Calculated properties

gaseous WCl5(NHtBu), name: (tert-butylamido)pentachlorotungsten by binary-encounter-Bethe (BEB) theory on Hartree-Fock orbitals with an ωB97M-V threshold (remark: not checked against measurements) => total electron-impact ionization cross section at 70 eV 30.6 Å², total electron-impact ionization cross section at 100 eV 29.8 Å², total electron-impact ionization cross section at 200 eV 23.6 Å², total electron-impact ionization cross section at 500 eV 13.8 Å², total electron-impact ionization cross section at 1000 eV 8.36 Å²
gaseous IO, name: iodine monoxide by binary-encounter-Bethe (BEB) theory on G0W0 levels//ωB97X-D3(BJ) (remark: not checked against measurements) => total electron-impact ionization cross section at 70 eV 6.41 Å², total electron-impact ionization cross section at 100 eV 6.18 Å², total electron-impact ionization cross section at 200 eV 4.86 Å², total electron-impact ionization cross section at 500 eV 2.83 Å², total electron-impact ionization cross section at 1000 eV 1.71 Å²